First-principles data

We ran r2SCAN+rVV10 on 5-ML MoS₂ with AbA/BaB/AcA/BaB/AbA interlayer registry (stacking order: bottom → top, anions: uppercase) and found that its lattice parameter fixed to that of the isolated monolayer is 3.171 Å.
We ran rev-vdW-DF2 on a 5-layer stack of BN in Ab Bc Cb Ac Ca stacking (stacking order: bottom → top, anions: uppercase) (remark: not checked against measurements) and found that its lattice parameter fixed to that of the isolated monolayer is 2.509 Å, its interlayer binding energy per unit area per interface is 21.22 meV Å⁻², its electrostatic potential jump from the vacuum below to the vacuum above is -4.6 mV and its 2D electric polarization along the upward surface normal is -0.041 pC/m.
When a 5-layer stack of WS2 in AbA BcB CaC BcB AbA stacking (stacking order: bottom → top, anions: uppercase) is calculated with r2SCAN+rVV10, the lattice parameter fixed to that of the isolated monolayer is 3.173 Å, the electrostatic potential jump from the vacuum below to the vacuum above is 0.0 mV and the 2D electric polarization along the upward surface normal is 0.000 pC/m.
When monolayer MoSe₂ capped with two WSe₂ layers in an overall AbA BaB AbA registry (stacking written from the bottom layer up, anion sites capitalized, lattice mismatch fully accommodated by strain) is calculated with optB86b-vdW (remark: not checked against measurements), the a-axis lattice constant is 3.295 Å, the interlayer binding energy per unit area per interface is 25.32 meV Å⁻², the electrostatic potential jump from the vacuum below to the vacuum above is 39.6 mV and the 2D electric polarization along the upward surface normal is 0.351 pC/m.
When the AbBcA BaCcB → AbBcA CbAaC sliding pathway of bilayer α-In₂Se₃ with its four-coordinate sides on the outside (strain: -4% biaxial, stacking order: bottom → top, anions: uppercase) is calculated with optB86b-vdW (remark: not checked against measurements; a layer's own planes slip at some shifts, so it may keep its form only by symmetry), the lattice constant (fixed at the monolayer value under this strain) is 3.885 Å, the Δ(V_vac,top − V_vac,bottom) is -41.3 mV and the 2D ferroelectric polarization (half the magnitude of the out-of-plane dipole change per area on switching) is 0.183 pC/m.
When 3-layer H-MoTe₂ with AbA CaC AbA stacking (stacking order: bottom → top, anions: uppercase) is calculated with rev-vdW-DF2 (remark: not checked against measurements), the lattice parameter fixed to that of the isolated monolayer is 3.523 Å, the interlayer binding energy per unit area per interface is 22.70 meV Å⁻², the electrostatic potential jump from the vacuum below to the vacuum above is 0.0 mV and the 2D electric polarization along the upward surface normal is 0.000 pC/m.
When a stack of α-In2Se3-type Ga2Se3 (fourfold side down), α-In2Se3-type Ga2Se3 (fourfold side up) and α-In2Se3-type Ga2Se3 (fourfold side up) (bottom to top) in AbBcA BaCcB CbAaC stacking (stacking order: bottom → top, anions: uppercase) is calculated with r2SCAN+rVV10 (remark: not checked against measurements), the lattice parameter fixed to that of the isolated monolayer is 3.776 Å, the magnitude of the electrostatic potential step across a lone α-In2Se3-type Ga2Se3 layer on this lattice is 1.285 V, the interlayer binding energy per unit area per interface is 16.46 meV Å⁻², the electrostatic potential jump from the vacuum below to the vacuum above is 1242.7 mV and the 2D electric polarization along the upward surface normal is 11.003 pC/m.
When a 5-layer stack of WSe2 in AbA BcB AbA BcB CaC stacking (stacking order: bottom → top, anions: uppercase) is calculated with optB86b-vdW (remark: not checked against measurements), the lattice parameter fixed to that of the isolated monolayer is 3.297 Å, the interlayer binding energy per unit area per interface is 24.83 meV Å⁻², the electrostatic potential jump from the vacuum below to the vacuum above is -101.7 mV and the 2D electric polarization along the upward surface normal is -0.900 pC/m.
We ran DFT (LDA) on a bilayer of α-In2Se3-type In2S3 (fourfold side down) on α-In2Se3-type In2S3 (fourfold side up) sliding from AcBbA BaAcB to AcBbA CbBaC stacking (stacking order: bottom → top, anions: uppercase) (remark: not checked against measurements; a layer's own planes slip at some shifts, so it may keep its form only by symmetry) and found that its lattice parameter fixed to that of the isolated monolayer is 3.824 Å and its peak interlayer shear stress (out of AcBbA CbBaC stacking) is 414 MPa.